First-principles data

Calculations on ScLu2AlO6 (space group C2/m) with DFT (PBEsol) yield a transverse speed of sound in a polycrystal of 3.031 km/s and an elastic Debye temperature of 454.5 K.